- rhombohedral InGa₃PAs₃(112̄0) [R3m], film thickness 6.1 Å: hybrid DFT (HSE06) surface formation energy 0.66 J/m2